When O on C's site next to interstitial O in 4H-SiC (P63mc) (4H polytype, charge +2, on the C site with 4 Si at 1.88 to 1.90 Å, atom: O with 1 C at 1.46 Å and 1 Si at 1.60 Å, part of the defect) is calculated with PBEsol ΔSCF on r²SCAN geometries (remark: such values missed their lab check), the O 1s core-level binding energy shift relative to substitutional O on the C site in charge state +2 is -0.68 eV.
We ran r²SCAN+rVV10 on the reaction MoCl5 → MoCl4* + Cl* at a full inhibitor layer of tris(dimethylamino)(methyl)silane (bound by SiMe(NMe2)3 → SiC5H15N2* + C2H6N*; 1.3 per nm²) on bare W(110) (1.48 nm² cell) (remark: not checked against measurements; the inhibitors move aside, over an unknown barrier) and found that its E_TS − E(separated reactants) is -3.14 eV, its activation barrier relative to the adsorbed state is 0.31 eV, its change in transition-state energy on inhibition, inhibited minus uninhibited, most favourable site on each surface is 3.62 eV and its ΔE, separated reactants → adsorbed products is -3.19 eV.
We ran r²SCAN+rVV10//rev-vdW-DF2 on CHCHCHCHCCHO adsorbed on the Ir(211) surface (remark: the same calculation in rev-vdW-DF2 missed its lab check) and found that its reaction energy to form it from the gases CH₄, H₂O and H₂ is 5.23 eV.
We ran rev-vdW-DF2 with HSE06 band edges on interstitial Zn in alpha-GeTe (R3m) (with the pure elements as reservoirs) (remark: a lower state may be missing; not checked against measurements) and found that its energy of defect formation with the Fermi level at the gap centre is 1.46 eV and its lowest-formation-energy charge state at midgap is 2 e.
When Mg-substituted Pbca ZrO₂ (antipolar orthorhombic), Mg/(all cations) = 3.12%, compensating O vacancy site fraction = 1.56% (epitaxially strained to the (001) plane of the polar phase at -3% biaxial strain, in its own lowest-energy orientation, single Zr₃₁MgO₆₃ SQS) is calculated with r²SCAN+rVV10, the Bader charge of Mg (average) is 1.77 e, the Bader charge of Zr (average) is 2.68 e and the Bader charge of O (average) is -1.35 e.
When the reaction Rh(Me-amd)(CO)2(g) + 5/2 O3(g) → Rh(s) + CH3NC(CH3)NCH2(g) + 2 CO2(g) + 5/2 O2(g) + 1/2 H2O(g) (Me-amd: N,N'-dimethylacetamidinate) is calculated with rev-vdW-DF2 (remark: this method missed its lab check, putting depositions too far uphill), the electronic energy change of the reaction, ΔE is -8.40 eV, the ΔG_rxn (200 °C, each gas at 1 bar) is -9.95 eV, the ΔG_rxn (300 °C, each gas at 1 bar) is -10.27 eV and the ΔG_rxn (400 °C, each gas at 1 bar) is -10.59 eV.
We ran LAK on monoclinic Al₈Mo₃ (C2/m) (remark: not checked against measurements; it has a gap in HSE06, so may be no metal) and found that its resistivity–mean free path product ρλ, xx component along a, constant-λ approximation is 411 ×10⁻¹⁶ Ω m², its (ρλ)_yy along b, constant mean free path is 725 ×10⁻¹⁶ Ω m², its (ρλ)_zz, constant mean free path is 445 ×10⁻¹⁶ Ω m², its off-diagonal xz component of the product of resistivity and mean free path, constant-λ model is -42.7 ×10⁻¹⁶ Ω m² and its ρλ averaged over directions at constant λ is 491 ×10⁻¹⁶ Ω m².
When anatase TiO₂ co-doped with 2 In and 1 W on Ti sites per 8 formula units (most stable arrangement identified, cell fully relaxed at 0 GPa) is calculated with r²SCAN+rVV10 (remark: this method missed its lab check; these methods wrongly put other TiO2 phases below rutile), the energy difference ΔE relative to the rutile structure is 58.7 meV per formula unit.
We ran PBEsol on the silicon vacancy on the silicon-terminated (001) face of RhSi in the MnP structure (unreconstructed, termination with the lowest surface energy) (remark: not checked against measurements; this ideal face wouldn't be stable in equilibrium) and found that its effective energy of formation at 300 °C with respect to the bulk stoichiometric crystal is -0.24 eV.
We ran r²SCAN+rVV10 on the band of the Ge-H stretch of GeH bonded to Ge and two Si (2 modes per cell) at the reacting site before the step H* + H* → H2(g) (at the two atoms of one dimer (Ge-H and Ge-H)) on otherwise bare Si(001)-2×1 (supercell cross-section 2.4 nm²) and found that its intensity-weighted band center in the harmonic approximation is 2079 cm^-1, its 0→1 transition wavenumber (Morse oscillator estimate) is 1998 cm^-1 and its vibrational wavenumber in the harmonic approximation with hydrogen exchanged for deuterium is 1480 cm^-1.
When the cleavage of the Ge–H bond in the SiGe cluster model Ge(SiH₃)₂(OH)-H by aqueous F⁻ (with 3 extra explicit water molecules and 1 M etchant, via an associative route) is calculated with ωB97M-V/SMD//B3LYP-D4 (remark: this method missed its lab check; no saddle was found, so a constrained structure stands in for it), the G_rel of the 1st TS (forming Ge–F bond, 25 °C, zero at separated reactants) is 63.1 kJ/mol.
When interstitial F diffusion in tetragonal IrO₂ (P4₂/mnm) (parallel to [001], where diffusion is fastest, HF and H₂ partial pressures of 1 bar each, dilute-solution approximation, ignoring compound formation) is calculated with PBEsol + harmonic transition-state theory on rescaled r²SCAN geometries and vibrations (remark: not checked against measurements), the log10 P (permeability in atoms/m/s, T = 100 °C) is -48.2, the log10 P (permeability in atoms/m/s, T = 400 °C) is -18.7 and the log10 P (permeability in atoms/m/s, T = 800 °C) is -4.9.
When CCHC* → CHC* + C* on Co(0001) is calculated with r²SCAN+rVV10//rev-vdW-DF2 (remark: the same calculation in rev-vdW-DF2 missed its lab check; the barrier may be too low, as DFT didn't follow the whole path), the reaction barrier measured from the adsorbed reactant is 1.13 eV.
When a free-standing (011) film of 8 cation layers cut from antipolar orthorhombic (Pbca) ZrO2 (indexed on a 10.1 × 5.3 × 5.1 Å cell, with 3 H2O taken up on each face per 74 Å² cell) is calculated with r²SCAN on r²SCAN+rVV10 geometries (remark: the same calculation in r2SCAN+rVV10 missed its lab check), the E_surf (mean of both faces, relative to the crystal and free H2O at 0 K) is 0.5 J/m² and the adsorption energy per H₂O relative to the bare film (negative if favorable) is -1.841 eV.
When a N monovacancy complexed with a Si monovacancy in orthorhombic Si₂N₂O (Cmc2₁) (q = +1, S = 1, approximate C1 symmetry) is calculated with DD-PBE0 on HSE06 geometries, the sum of N atomic spin populations is 1.80 electrons, the sum of O atomic spin populations is 0.14 electrons and the sum of Si atomic spin populations is 0.06 electrons.
We ran r²SCAN+rVV10 on the reaction HfCp(NMe2)3 → C11H22HfN3* + H* (by C-H scission; HfCp(NMe2)3 = (cyclopentadienyl)tris(dimethylamido)hafnium) at a full inhibitor layer of hexafluoroacetylacetone (enol) (bound by Hhfac → C5HO2F6* + ½ H2; 2.5 per nm²), less one molecule per cell, on Ru(0001) (clean surface) (simulation cell cross-section 1.57 nm²) (remark: not checked against measurements) and found that its E_TS − E(separated reactants) is -1.57 eV, its activation barrier relative to the adsorbed state is 0.98 eV and its change in transition-state energy on inhibition, inhibited minus uninhibited, most favourable site on each surface is 1.49 eV.
We ran r2SCAN on a Ga atom (bonded to 4 O; 3.93 Å from the defect) at interstitial H (charge +1; as a hydroxyl; nearest metals Zn at 2.3 Å, Zn at 2.4 Å, Ga at 2.5 Å, Ga at 2.8 Å and In at 3.2 Å) in melt-quenched amorphous InGaZnO₄ (quench rate 270 K/ps) (remark: not checked against measurements; a learned potential made the glass; without the cell's charged background, about 0.2 eV higher per unit of positive charge; with the core hole its sign may differ) and found that its ΔE_B(Ga 1s, initial state) with respect to the pristine-film Ga average is 0.66 eV and its Ga 1s binding energy shift in the initial-state approximation, relative to the same atom without the defect is 0.11 eV.
When interstitial H at the coincidence interface of tetragonal MoSi2(110) with Ti(0001) (one solute atom per 0.71 nm², matched at 4:9 surface cells, rotated by 0.1°, Ti strained by 2.8% and 2.5%) is calculated with RPBE (remark: the same calculation in r2SCAN missed its lab check; an idealized interface, with no sites tried inside the Ti; the conductor would break within itself first), the Rice-Wang strengthening energy per solute atom (positive = strengthening, negative = embrittling), solute remaining on the Ti surface is -0.57 eV.
We ran HSE06 on Y on Si's site in α-quartz SiO2 (P3221) (charge 0, spin 1/2, about C1 symmetry, nucleus: O with 1 Si at 1.58 Å and 1 Y at 2.07 Å, 2.83 Å from the atom with the most spin) and found that its ¹⁷O HFC principal value A_ii (lowest in magnitude) is -4.33 MHz, its ¹⁷O A-tensor eigenvalue of intermediate magnitude is -4.50 MHz, its ¹⁷O A-tensor eigenvalue of largest magnitude is -18.6 MHz and its core-polarisation term of the isotropic ¹⁷O HFCC is 3.66 MHz.
We ran rev-vdW-DF2 on Re_6/graphene (no reaction with the surface) (remark: the same calculation in r2SCAN+rVV10 missed its lab check) and found that its energy of the heaped or upright form less the flat-lying form is -3.57 eV.
When interstitial Ni in monoclinic HfO₂ (P2₁/c) (charge -1, spin 1/2, about C1 symmetry, nucleus: Ni with 3 O at 1.94 to 2.14 Å and 5 Hf at 2.56 to 2.71 Å, part of the defect and with the most spin) is calculated with r²SCAN on HSE06 geometries (remark: not checked against measurements; this charge is never the stable one), the NQCC of ⁶¹Ni is 21.9 MHz.
When gaseous MoO2F2 (10 Pa in 100 Pa of N2) is calculated with r²SCAN-D4//PBE0-D3(BJ) (remark: not checked against measurements), the log10 f_monomer at equilibrium, formula-unit basis, 100 °C is 0.0, the log10 f_monomer at equilibrium, formula-unit basis, 200 °C is 0.0, the log10 f_monomer at equilibrium, formula-unit basis, 300 °C is 0.0 and the log10 f_monomer at equilibrium, formula-unit basis, 400 °C is 0.0.
When an O atom (bonded to 1 In, 1 Ga and 1 Zn; 3.42 Å from the defect) at interstitial H (charge +1; as a hydroxyl; nearest metals Zn at 2.3 Å, In at 2.4 Å, In at 2.5 Å, Zn at 2.6 Å and In at 3.0 Å) in a-In–Ga–Zn–O with cation ratio In:Ga:Zn = 5:1:6 is calculated with r2SCAN (remark: not checked against measurements; a learned potential made the glass; without the cell's charged background, about 0.2 eV higher per unit of positive charge; with the core hole its sign may differ), the ΔE_B(O 1s, initial state) with respect to the pristine-film O average is -0.04 eV and the O 1s binding energy shift in the initial-state approximation, relative to the same atom without the defect is 0.10 eV.
When an As dangling bond (backed by one Al, one Ga and one In) with added F near the interface of Al2O3 on As-terminated In0.5Ga0.5As(001) (1.1 Å deep in In₀.₅Ga₀.₅As, interface 1, top As-terminated In₀.₅Ga₀.₅As(001)/Al₂O₃ interface) is calculated with HSE06 (remark: one site in one model; shallow levels aren't counted; a lower structure may be missing; the passivant doesn't stay bonded at the defect; the defect moves or rebonds away from this site), the defect charge q stable over the whole In₀.₅Ga₀.₅As bandgap is 0.00 e.